Calculated properties

Yb on AlN(0001); r²SCAN with HSE06 band edges (remark: this method failed its lab check); electron barrier: 2.37 eV; hole barrier: 3.24 eV
interface between V3Si and Si(111), with interfacial Au; r²SCAN with HSE06 band edges (remark: this method failed its lab check); electron barrier: 0.38 eV; hole barrier: 0.74 eV